First-principles data

r2SCAN+rVV10 predicts that C5H8N2S (Cmcm) has an average Bader volume of C of 9.4 Å³, an average Bader volume of H of 6.3 Å³, an average Bader volume of N of 10.5 Å³ and an average Bader volume of S of 32.1 Å³.

r²SCAN gives NdBi2O4I (P4/mmm) an average Bader volume of Nd of 15.9 Å³, an average Bader volume of Bi of 20.8 Å³, an average Bader volume of O of 13.9 Å³ and an average Bader volume of I of 41.0 Å³.

r2SCAN+U predicts that FeP2O7 (P2_1/m) has an average Bader volume of Fe of 7.3 Å³, an average Bader volume of P of 2.8 Å³ and an average Bader volume of O of 16.5 Å³.

r²SCAN gives Cu4Nb5Si4 (I4/m) an average Bader volume of Nb of 14.9 Å³, an average Bader volume of Cu of 12.2 Å³ and an average Bader volume of Si of 15.6 Å³.

r²SCAN gives Ga3IrLa8 (P6_3mc) an average Bader volume of La of 27.3 Å³, an average Bader volume of Ir of 34.6 Å³ and an average Bader volume of Ga of 36.4 Å³.

r2SCAN+rVV10 gives C2H4N12 (P2_1/c) an average Bader volume of C of 5.2 Å³, an average Bader volume of H of 3.0 Å³ and an average Bader volume of N of 13.0 Å³.

r2SCAN+rVV10 gives C12H10Br2Te (I4_1) an average Bader volume of C of 11.4 Å³, an average Bader volume of H of 6.2 Å³, an average Bader volume of Te of 24.8 Å³ and an average Bader volume of Br of 40.2 Å³.

r²SCAN gives AlZnCaSr (F-43m) an average Bader volume of Sr of 20.8 Å³, an average Bader volume of Ca of 16.2 Å³, an average Bader volume of Zn of 33.2 Å³ and an average Bader volume of Al of 41.1 Å³.

r²SCAN predicts that Nb2Ta8Ti (C2/m) has an average Bader volume of Ti of 11.5 Å³, an average Bader volume of Ta of 19.0 Å³ and an average Bader volume of Nb of 17.1 Å³.

r2SCAN+rVV10 predicts that EuCs2Cl4 (I4/mmm) has an average Bader volume of Cs of 40.8 Å³, an average Bader volume of Eu of 19.2 Å³ and an average Bader volume of Cl of 36.9 Å³.

r²SCAN predicts that RuFeV2 (P4/mmm) has an average Bader volume of V of 9.9 Å³, an average Bader volume of Fe of 13.7 Å³ and an average Bader volume of Ru of 17.7 Å³.

r²SCAN gives Mg3Ag2Al4 (C2/m) an average Bader volume of Mg of 7.1 Å³, an average Bader volume of Ag of 30.2 Å³ and an average Bader volume of Al of 22.1 Å³.

r²SCAN gives Ga2AgBaGe (Imm2) an average Bader volume of Ba of 26.0 Å³, an average Bader volume of Ag of 22.4 Å³, an average Bader volume of Ga of 20.4 Å³ and an average Bader volume of Ge of 24.5 Å³.

r²SCAN gives IrNi3La2Si4 (P-4m2) an average Bader volume of La of 19.6 Å³, an average Bader volume of Ni of 14.4 Å³, an average Bader volume of Ir of 22.9 Å³ and an average Bader volume of Si of 14.7 Å³.

r²SCAN gives AuAgCu (C2/m) an average Bader volume of Cu of 11.6 Å³, an average Bader volume of Ag of 15.9 Å³ and an average Bader volume of Au of 18.8 Å³.

r²SCAN predicts that RhTa2Ti5 (Fmm2) has an average Bader volume of Ti of 12.1 Å³, an average Bader volume of Ta of 23.7 Å³ and an average Bader volume of Rh of 24.7 Å³.